First-principles data

trigonal Ga₂AlNAs₂ [P3m1] by HSE06 -> bulk modulus 88 GPa
BaSeBr [Immm], -4.5% uniaxial strain along [010] by PBEsol -> lowest optical phonon at the zone centre (negative if imaginary) 31.59 cm⁻¹, mean electronic relative permittivity 4.216, long-wavelength refractive index (mean over directions) 2.053
cubic VRu₂Cd [Fm-3m], at 10 GPa by MS2 -> volume 14.0 Å³ per atom
hexagonal CdYZn₄ [P6/mmm] by r²SCAN -> resistivity at 300 K 22.6 μΩ cm
orthorhombic LaYAg₂ [Amm2] by HISS -> density of states within about 0.2 eV of the Fermi level 0.769 states/eV per atom, mean Fermi velocity 3.455 10⁵ m/s
monoclinic AlGa₃GeSb₂Te [Cm] by WC (remark: doubtful: it includes the strain energy of another functional's geometry) -> formation energy -0.14 eV per atom
cubic Hf₃TaO [Pm-3m], +4.5% uniaxial strain along [110], other dimensions held by r²SCAN -> theoretical band gap 0.00 eV
rhombohedral ordered Ge₀.₂₅Si₀.₇₅ [R-3], +1% uniaxial strain along [0001], other dimensions held by PET-OMAD-S (machine-learned potential) -> energy relative to the unstrained cell 0.697 meV/atom, uniaxial stress, positive in tension 1.213 GPa